- amorphous In-Ga-O with In:Ga = 1:5, Ga atom (bonded to 4 O; 3.15 Å from the defect) at an O vacancy with two H 3.9 and 4.1 Å away (charge 0; as two H on metals; the missing O was bonded to 3 Ga; the metals nearest to the vacant site are Ga at 2.1 Å, Ga at 2.1 Å, Ga at 2.8 Å, Ga at 2.9 Å and Ga at 2.9 Å): HSE06 on r2SCAN geometries (remark: such values missed their lab check; a learned potential made the glass; includes a lasting rearrangement of the glass) quadrupole coupling C_Q of ⁷¹Ga -17.6 MHz
- amorphous Ga-Zn-O with Ga:Zn = 5:1, Ga atom (bonded to 5 O at 1.87 to 1.99 Å), sample 5, generated by quenching, no defect introduced: HSE06 on r2SCAN geometries (remark: such values missed their lab check; a learned potential made the glass) quadrupole coupling C_Q of ⁷¹Ga 22.8 MHz
- amorphous Ga2O3, Ga atom (bonded to 5 O; 3.63 Å from the defect) at an O vacancy (charge +2; the missing O was bonded to 3 Ga; nearest metals Ga at 2.1 Å, Ga at 2.2 Å, Ga at 3.0 Å, Ga at 3.1 Å and Ga at 3.3 Å): r2SCAN meta-GGA (remark: such values missed their lab check; a learned potential made the glass; the sign means little, as η is near 1) quadrupole coupling C_Q of ⁷¹Ga 17.1 MHz, field-gradient asymmetry η 1